Simulation summary

DFT (r2SCAN) run on orthorhombic Y₂Zn₂O₅ (Fdd2, No. 43) finished: net magnetic moment μ = 0.00 Bohr magnetons per atom
DFT (r2SCAN) run on monoclinic PtHfIrO₆ (Pm, No. 6) (remark: the magnetic order is undecided) finished: net magnetic moment μ = 0.02 Bohr magnetons per atom
DFT (r2SCAN) run on orthorhombic CuSi₃ (Cmcm, No. 63) finished: net magnetic moment μ = 0.00 Bohr magnetons per atom
r²SCAN+rVV10 run on monoclinic NiIn₂Sb₃ (C2/c, No. 15) finished: net magnetic moment μ = 0.00 Bohr magnetons per atom
r²SCAN+U run on rhombohedral Li₂MgFe₂O₅ (R3̄m, No. 166) (remark: the magnetic order is undecided) finished: net magnetic moment μ = 0.03 Bohr magnetons per atom
DFT (r2SCAN) run on orthorhombic Cr₇Ge (Pmma, No. 51) finished: net magnetic moment μ = 0.00 Bohr magnetons per atom
DFT (r2SCAN) run on Ti12Fe12N5 (F-43m) finished: net magnetic moment μ = 0.77 Bohr magnetons per atom
DFT (r2SCAN) run on MgSc₂S₄ thiospinel finished: net magnetic moment μ = 0.00 Bohr magnetons per atom
r²SCAN+rVV10 run on tetragonal CaB₃Te (I4/mmm, No. 139) finished: net magnetic moment μ = 0.00 Bohr magnetons per atom
DFT (r2SCAN) run on orthorhombic FeRhIn₆ (Pmn2₁, No. 31) finished: net magnetic moment μ = 0.00 Bohr magnetons per atom
DFT (r2SCAN) run on CaCr2Bi2 (I4/mmm) finished: net magnetic moment μ = 0.00 Bohr magnetons per atom
r²SCAN+U run on monoclinic CrTcOF₅ (P2/c, No. 13) finished: net magnetic moment μ = 0.00 Bohr magnetons per atom
DFT (r2SCAN) run on triclinic Sr₂Y₂O₅ (P1̄, No. 2) finished: net magnetic moment μ = 0.00 Bohr magnetons per atom
r²SCAN+rVV10 run on tetragonal GaO (P4₂/m, No. 84) finished: net magnetic moment μ = 0.00 Bohr magnetons per atom
DFT (r2SCAN) run on monoclinic MnV₁₁N₆H₂ (Cm, No. 8) (remark: the magnetic order is undecided) finished: net magnetic moment μ = 0.14 Bohr magnetons per atom
r²SCAN+U+rVV10 run on Co2HfSnO6 (Ibca) finished: net magnetic moment μ = 0.00 Bohr magnetons per atom
r²SCAN+U run on orthorhombic MnVO₄ (Imma, No. 74) finished: net magnetic moment μ = 0.00 Bohr magnetons per atom
DFT (r2SCAN) run on hexagonal Sc₂Sn (P6̄2m, No. 189) finished: net magnetic moment μ = 0.66 Bohr magnetons per atom
DFT (r2SCAN) run on Ni3Sn (I4/mmm) finished: net magnetic moment μ = 0.00 Bohr magnetons per atom
DFT (r2SCAN) run on triclinic HfFeCu₂ (P1, No. 1) (remark: the magnetic order is undecided) finished: net magnetic moment μ = 0.46 Bohr magnetons per atom
DFT (r2SCAN) run on orthorhombic SrNb₂O₅ (Pmmm, No. 47) finished: net magnetic moment μ = 0.00 Bohr magnetons per atom
r²SCAN+rVV10 run on cubic BaHg₃Fe₂Os₂O₁₂ (Pn3̄, No. 201) (remark: the magnetic order is undecided) finished: net magnetic moment μ = 0.00 Bohr magnetons per atom
DFT (r2SCAN) run on Li5CuO3 (P3m1) finished: net magnetic moment μ = 0.00 Bohr magnetons per atom
DFT (r2SCAN) run on orthorhombic ScV₂Ge (Cmcm, No. 63) finished: net magnetic moment μ = 0.00 Bohr magnetons per atom